## β-Al0.25In0.5Ga1.25O3/β-(In0.125Ga0.875)2O3 (substrate: β-Al0.25In0.5Ga1.25O3(−201))
a dielectric-dependent hybrid with spin–orbit coupling results
CBO (β-(In0.125Ga0.875)2O3 relative to β-Al0.25In0.5Ga1.25O3): -0.136 eV
calculated E_g(β-Al0.25In0.5Ga1.25O3): 4.548 eV
calculated E_g(β-(In0.125Ga0.875)2O3): 4.600 eV

## Zn0.0625Mg0.9375Se0.5Te0.5/CdSe on GaSb(001)
HSE06 with spin–orbit coupling results
CBO (CdSe relative to Zn0.0625Mg0.9375Se0.5Te0.5): -1.398 eV
VBO (Zn0.0625Mg0.9375Se0.5Te0.5 relative to CdSe): -0.044 eV
calculated E_g(Zn0.0625Mg0.9375Se0.5Te0.5): 2.830 eV
calculated E_g(CdSe): 1.388 eV

## In0.3125Ga0.6875Sb/InAs0.625Sb0.375 on GaSb(001)
HSE06 with spin–orbit coupling results
remark: a layer has next to no gap
CBO (InAs0.625Sb0.375 relative to In0.3125Ga0.6875Sb): -0.641 eV
VBO (In0.3125Ga0.6875Sb relative to InAs0.625Sb0.375): 0.311 eV
calculated E_g(In0.3125Ga0.6875Sb): 0.351 eV
calculated E_g(InAs0.625Sb0.375): 0.022 eV

## BaGeO3/BiScO3 (substrate: BiScO3(001))
a dielectric-dependent hybrid with spin–orbit coupling results
remark: this method failed a lab check: barrier for electrons
CBO (BiScO3 relative to BaGeO3): 2.346 eV

## BaTiO3/Ba0.5Sr0.5TiO3 (substrate: SrTiO3(001))
a dielectric-dependent hybrid with spin–orbit coupling results
remark: this method failed a lab check: barrier for electrons
CBO (Ba0.5Sr0.5TiO3 relative to BaTiO3): 0.080 eV

## In0.125Al0.125Ga0.75P/AlAsP (68.75% P) (substrate: GaAs(001))
HSE06 with spin–orbit coupling results
CBO (AlAs0.3125P0.6875 relative to In0.125Al0.125Ga0.75P): -0.286 eV
VBO (In0.125Al0.125Ga0.75P relative to AlAs0.3125P0.6875): 0.371 eV
calculated E_g(In0.125Al0.125Ga0.75P): 1.796 eV
calculated E_g(AlAs0.3125P0.6875): 1.880 eV

## SiGe (43.75% Ge)/Ge (substrate: Ge(110))
HSE06 with spin–orbit coupling results
CBO (Ge relative to Si0.5625Ge0.4375): 0.186 eV
VBO (Si0.5625Ge0.4375 relative to Ge): -0.345 eV
calculated E_g(Si0.5625Ge0.4375): 0.875 eV
calculated E_g(Ge): 0.716 eV

## GaAs/In0.4375Al0.5625As0.125P0.875 (substrate: GaAs(001))
HSE06 with spin–orbit coupling results
CBO (In0.4375Al0.5625As0.125P0.875 relative to GaAs): 0.133 eV
VBO (GaAs relative to In0.4375Al0.5625As0.125P0.875): 0.673 eV
calculated E_g(GaAs): 1.304 eV
calculated E_g(In0.4375Al0.5625As0.125P0.875): 2.110 eV

## AlN/AlGaN (81.25% Al) (substrate: Al0.1875Ga0.8125N(0001))
HSE06 with spin–orbit coupling results
CBO (Al0.8125Ga0.1875N relative to AlN): -0.359 eV
calculated E_g(AlN): 5.183 eV
calculated E_g(Al0.8125Ga0.1875N): 4.765 eV

## β-Al0.75In0.5Ga0.75O3/β-(Al0.625Ga0.375)2O3 (substrate: β-Ga2O3(010))
a dielectric-dependent hybrid with spin–orbit coupling results
CBO (β-(Al0.625Ga0.375)2O3 relative to β-Al0.75In0.5Ga0.75O3): 1.304 eV
calculated E_g(β-Al0.75In0.5Ga0.75O3): 4.960 eV
calculated E_g(β-(Al0.625Ga0.375)2O3): 6.367 eV

## GaAs/In0.4375Ga0.5625As0.0625P0.9375 (substrate: GaAs(001))
HSE06 with spin–orbit coupling results
CBO (In0.4375Ga0.5625As0.0625P0.9375 relative to GaAs): 0.162 eV
VBO (GaAs relative to In0.4375Ga0.5625As0.0625P0.9375): 0.416 eV
calculated E_g(GaAs): 1.304 eV
calculated E_g(In0.4375Ga0.5625As0.0625P0.9375): 1.881 eV

## AlGaP (18.75% Al)/AlP (substrate: GaP(001))
HSE06 with spin–orbit coupling results
CBO (AlP relative to Al0.1875Ga0.8125P): -0.516 eV
VBO (Al0.1875Ga0.8125P relative to AlP): 0.488 eV
calculated E_g(Al0.1875Ga0.8125P): 2.233 eV
calculated E_g(AlP): 2.204 eV

## CdSSe (93.75% Se)/AlSb (substrate: Zn0.5625Mg0.4375Te(110))
HSE06 with spin–orbit coupling results
remark: this method failed a lab check: barrier for electrons
CBO (AlSb relative to CdS0.0625Se0.9375): 1.394 eV

## InAlP (37.5% In)/AlAsP (37.5% P) (substrate: GaAs(001))
HSE06 with spin–orbit coupling results
CBO (AlAs0.625P0.375 relative to In0.375Al0.625P): -0.081 eV
VBO (In0.375Al0.625P relative to AlAs0.625P0.375): -0.126 eV
calculated E_g(In0.375Al0.625P): 2.141 eV
calculated E_g(AlAs0.625P0.375): 1.935 eV

## AlGaSb (12.5% Al)/InAs (substrate: GaSb(001))
HSE06 with spin–orbit coupling results
CBO (InAs relative to Al0.125Ga0.875Sb): -0.973 eV
VBO (Al0.125Ga0.875Sb relative to InAs): 0.519 eV
calculated E_g(Al0.125Ga0.875Sb): 0.716 eV
calculated E_g(InAs): 0.263 eV

## MgSe/ZnS0.4375Te0.5625 on InP(001)
HSE06 with spin–orbit coupling results
CBO (ZnS0.4375Te0.5625 relative to MgSe): -0.123 eV
VBO (MgSe relative to ZnS0.4375Te0.5625): -1.463 eV
calculated E_g(MgSe): 3.524 eV
calculated E_g(ZnS0.4375Te0.5625): 1.938 eV

## InP/In0.5625Al0.0625Ga0.375As (substrate: InP(001))
HSE06 with spin–orbit coupling results
CBO (In0.5625Al0.0625Ga0.375As relative to InP): -0.272 eV
VBO (InP relative to In0.5625Al0.0625Ga0.375As): -0.421 eV
calculated E_g(InP): 1.384 eV
calculated E_g(In0.5625Al0.0625Ga0.375As): 0.691 eV

## MgSeTe (25% Te)/HgMgSe (56.25% Hg) (substrate: CdS0.4375Se0.5625(001))
HSE06 with spin–orbit coupling results
CBO (Hg0.5625Mg0.4375Se relative to MgSe0.75Te0.25): -1.511 eV
VBO (MgSe0.75Te0.25 relative to Hg0.5625Mg0.4375Se): -0.260 eV
calculated E_g(MgSe0.75Te0.25): 2.922 eV
calculated E_g(Hg0.5625Mg0.4375Se): 1.151 eV

## InAs/InGaP (93.75% In) (substrate: InP(001))
HSE06 with spin–orbit coupling results
CBO (In0.9375Ga0.0625P relative to InAs): 0.475 eV
VBO (InAs relative to In0.9375Ga0.0625P): 0.571 eV
calculated E_g(InAs): 0.319 eV
calculated E_g(In0.9375Ga0.0625P): 1.365 eV

## Ge/HgZnS (43.75% Hg) (substrate: GaAs(110))
HSE06 with spin–orbit coupling results
remark: this method failed a lab check: barrier for electrons
CBO (Hg0.4375Zn0.5625S relative to Ge): -0.538 eV

## In0.875Al0.125As0.6875P0.3125/InP (substrate: InP(001))
HSE06 with spin–orbit coupling results
CBO (InP relative to In0.875Al0.125As0.6875P0.3125): 0.151 eV
VBO (In0.875Al0.125As0.6875P0.3125 relative to InP): 0.339 eV
calculated E_g(In0.875Al0.125As0.6875P0.3125): 0.894 eV
calculated E_g(InP): 1.384 eV

## SrZrO3/KNbO3 (substrate: KNbO3(001))
a dielectric-dependent hybrid with spin–orbit coupling results
remark: this method failed a lab check: barrier for electrons
CBO (KNbO3 relative to SrZrO3): -2.562 eV

## AlAsSb (87.5% Sb)/InAs (substrate: GaSb(001))
HSE06 with spin–orbit coupling results
CBO (InAs relative to AlAs0.125Sb0.875): -1.376 eV
VBO (AlAs0.125Sb0.875 relative to InAs): 0.131 eV
calculated E_g(AlAs0.125Sb0.875): 1.508 eV
calculated E_g(InAs): 0.263 eV

## ZnSSe (93.75% Se)/MgS (substrate: GaAs(110))
HSE06 with spin–orbit coupling results
CBO (MgS relative to ZnS0.0625Se0.9375): 0.609 eV
VBO (ZnS0.0625Se0.9375 relative to MgS): 1.597 eV
calculated E_g(ZnS0.0625Se0.9375): 2.326 eV
calculated E_g(MgS): 4.532 eV

## PbZr0.5Ge0.5O3/PbHf0.25Ti0.75O3 on SrTiO3(001)
a dielectric-dependent hybrid with spin–orbit coupling results
remark: this method failed a lab check: barrier for electrons
CBO (PbHf0.25Ti0.75O3 relative to PbZr0.5Ge0.5O3): -0.512 eV

## Hg0.5625Zn0.4375S0.4375Se0.5625/CdMgS (93.75% Cd) (substrate: Cd0.9375Mg0.0625S(001))
HSE06 with spin–orbit coupling results
CBO (Cd0.9375Mg0.0625S relative to Hg0.5625Zn0.4375S0.4375Se0.5625): 0.562 eV
VBO (Hg0.5625Zn0.4375S0.4375Se0.5625 relative to Cd0.9375Mg0.0625S): 0.706 eV
calculated E_g(Hg0.5625Zn0.4375S0.4375Se0.5625): 0.963 eV
calculated E_g(Cd0.9375Mg0.0625S): 2.231 eV

## Al0.75Ga0.25P/Al0.125Ga0.875P on GaP(001)
HSE06 with spin–orbit coupling results
CBO (Al0.125Ga0.875P relative to Al0.75Ga0.25P): 0.392 eV
VBO (Al0.75Ga0.25P relative to Al0.125Ga0.875P): -0.367 eV
calculated E_g(Al0.75Ga0.25P): 2.206 eV
calculated E_g(Al0.125Ga0.875P): 2.230 eV

## Na0.5Ag0.5Ta0.5Nb0.5O3/PbHf0.25Ti0.75O3 (substrate: PbHf0.25Ti0.75O3(001))
a dielectric-dependent hybrid with spin–orbit coupling results
remark: this method failed a lab check: barrier for electrons
CBO (PbHf0.25Ti0.75O3 relative to Na0.5Ag0.5Ta0.5Nb0.5O3): -0.036 eV

## AlSb/AlGaSb (87.5% Al) (substrate: AlSb(001))
HSE06 with spin–orbit coupling results
CBO (Al0.875Ga0.125Sb relative to AlSb): -0.013 eV
VBO (AlSb relative to Al0.875Ga0.125Sb): -0.066 eV
calculated E_g(AlSb): 1.543 eV
calculated E_g(Al0.875Ga0.125Sb): 1.465 eV

## AlAsSb (93.75% Sb)/InAs (substrate: InAs(001))
HSE06 with spin–orbit coupling results
CBO (InAs relative to AlAs0.0625Sb0.9375): -1.364 eV
VBO (AlAs0.0625Sb0.9375 relative to InAs): 0.199 eV
calculated E_g(AlAs0.0625Sb0.9375): 1.465 eV
calculated E_g(InAs): 0.300 eV

## La0.5Bi0.5ScO3/K0.5Na0.5NbO3 (substrate: La0.5Y0.5Al0.25Lu0.75O3(001))
a dielectric-dependent hybrid with spin–orbit coupling results
remark: this method failed a lab check: barrier for electrons
CBO (K0.5Na0.5NbO3 relative to La0.5Bi0.5ScO3): -1.663 eV

## In0.9375Al0.0625As0.5625P0.4375/InAsP (56.25% P) (substrate: InAs0.4375P0.5625(001))
HSE06 with spin–orbit coupling results
CBO (InAs0.4375P0.5625 relative to In0.9375Al0.0625As0.5625P0.4375): -0.030 eV
VBO (In0.9375Al0.0625As0.5625P0.4375 relative to InAs0.4375P0.5625): 0.032 eV
calculated E_g(In0.9375Al0.0625As0.5625P0.4375): 0.873 eV
calculated E_g(InAs0.4375P0.5625): 0.876 eV